Within PBEsol, a sheet of ZrSSe (remark: doubtful) is found to have an ionization energy of 5.75 eV. Within r²SCAN, a nanosheet of CdSe2Sn (+0.75% uniaxial strain along a shortest lattice vector) (remark: doubtful) is found to have an ionization energy of 5.70 eV.